Simulation summary

We ran hybrid DFT (HSE06) on Sc4Ni5Zn (space group P4/mmm) and found that its near-Fermi-level density of states (DOS, window half-width ≈ 0.2 eV) is 0.430 states/eV per atom. When the (110) surface of Mn2FeSn (space group F-43m) (8.4 Å film) is calculated with DFT (r2SCAN), the near-Fermi-level density of states (DOS, window half-width ≈ 0.2 eV) is 0.592 states/eV per atom, the spin polarization near E_F is -34.56 % and the largest local spin magnetic moment μ_spin is 4.127 μ_B. When Sc3PdGe3 (001) (space group C2/m) (slab thickness = 12.3 Å) is calculated with DFT (r2SCAN), the near-Fermi-level density of states (DOS, window half-width ≈ 0.2 eV) is 0.673 states/eV per atom. When Mg3AgCu2 (110) (space group P4/mmm) (slab thickness = 6.6 Å) is calculated with r2SCAN+SOC (remark: doubtful), the near-Fermi-level density of states (DOS, window half-width ≈ 0.2 eV) is 0.462 states/eV per atom. When CaPd2Sn (10-10) (space group P63/mmc) (slab thickness = 11.8 Å) is calculated with hybrid DFT (HSE06), the near-Fermi-level density of states (DOS, window half-width ≈ 0.2 eV) is 0.441 states/eV per atom. When FeIr2Rh (100) (space group I-4m2) (slab thickness = 5.6 Å) is calculated with optB88-vdW, the near-Fermi-level density of states (DOS, window half-width ≈ 0.2 eV) is 1.517 states/eV per atom, the spin polarization near E_F is -9.06 % and the largest local spin magnetic moment μ_spin is 3.049 μ_B. We ran DFT (r2SCAN) on Y4HfRh5 (space group P4/mmm) and found that its near-Fermi-level density of states (DOS, window half-width ≈ 0.2 eV) is 0.464 states/eV per atom. We ran DFT (PBEsol) on a slab model of the (110) surface of Sr2CaMg3 (thickness: approx. 9 Å, indexing: ordered cell, substitution: Ba for outermost Ca) and found that its near-Fermi-level density of states (DOS, window half-width ≈ 0.2 eV) is 1.175 states/eV per atom. When a (110) film of SrCaPtAu (about 8 Å thick, with Ag for the outermost Au) is calculated with DFT (r2SCAN), the near-Fermi-level density of states (DOS, window half-width ≈ 0.2 eV) is 0.435 states/eV per atom. When BaCuGe3 (space group I4mm) is calculated with r2SCAN+SOC, the near-Fermi-level density of states (DOS, window half-width ≈ 0.2 eV) is 0.199 states/eV per atom. We ran r2SCAN+D3(BJ) on CaMg3Zn (space group P21/m) and found that its near-Fermi-level density of states (DOS, window half-width ≈ 0.2 eV) is 0.477 states/eV per atom. We ran r2SCAN+D3(BJ)-ATM on the (11-20) surface of IrO3 (space group R-3c) (12.0 Å film) and found that its near-Fermi-level density of states (DOS, window half-width ≈ 0.2 eV) is 0.490 states/eV per atom. We ran r2SCAN+SOC on LaAu2ZnGa2 (11-20) (space group P-3m1) (slab thickness = 8.7 Å) and found that its near-Fermi-level density of states (DOS, window half-width ≈ 0.2 eV) is 0.576 states/eV per atom. We ran GAM on La4Zn2O (001) (space group I4/mmm) (slab thickness = 21.8 Å) and found that its near-Fermi-level density of states (DOS, window half-width ≈ 0.2 eV) is 1.125 states/eV per atom. We ran WC on the (10-10) surface of YNiIn (space group P-62m) (19.1 Å film) and found that its near-Fermi-level density of states (DOS, window half-width ≈ 0.2 eV) is 0.834 states/eV per atom. When Ir2CoPt (space group R3m) is calculated with HISS, the near-Fermi-level density of states (DOS, window half-width ≈ 0.2 eV) is 0.366 states/eV per atom, the spin polarization near E_F is -1.60 % and the largest local spin magnetic moment μ_spin is 2.332 μ_B. We ran MS-PBEl on RhPd2Cu5 (100) (space group I4/mmm) (slab thickness = 9.5 Å) and found that its near-Fermi-level density of states (DOS, window half-width ≈ 0.2 eV) is 0.928 states/eV per atom. When WIrRh (010) (space group P21/m) (slab thickness = 6.5 Å) is calculated with DFT (r2SCAN), the near-Fermi-level density of states (DOS, window half-width ≈ 0.2 eV) is 1.121 states/eV per atom. We ran DFT (r2SCAN) on a 2D form of silicon monotelluride (space group R-3m) (thickness of 3 layers) and found that its near-Fermi-level density of states (DOS, window half-width ≈ 0.2 eV) is 0.101 states/eV per atom. When the (101) surface of SrMnSb2 (space group P4/nmm) (8.1 Å film) is calculated with hybrid DFT (HSE06) (remark: not the ground state), the near-Fermi-level density of states (DOS, window half-width ≈ 0.2 eV) is 0.281 states/eV per atom, the spin polarization near E_F is 1.69 % and the largest local spin magnetic moment μ_spin is 3.773 μ_B. We ran vdW-DF on a slab model of the (001) surface of Nb2W (thickness ~10 Å, Si replacing the outermost Nb atoms) and found that its near-Fermi-level density of states (DOS, window half-width ≈ 0.2 eV) is 0.599 states/eV per atom. We ran DFT (r2SCAN) on Sc2Pt2In (space group P4/mbm) (remark: doubtful) and found that its near-Fermi-level density of states (DOS, window half-width ≈ 0.2 eV) is 0.537 states/eV per atom. We ran hybrid DFT (HSE06) on Co2ZnAl3 (110) (space group P4/mmm) (slab thickness = 6.1 Å) and found that its near-Fermi-level density of states (DOS, window half-width ≈ 0.2 eV) is 0.233 states/eV per atom and its largest local spin magnetic moment μ_spin is 1.594 μ_B. When Co2AgCu (11-20) (space group R-3m) (slab thickness = 7.7 Å) is calculated with hybrid DFT (HSE06), the near-Fermi-level density of states (DOS, window half-width ≈ 0.2 eV) is 0.323 states/eV per atom, the spin polarization near E_F is -13.72 % and the largest local spin magnetic moment μ_spin is 2.080 μ_B.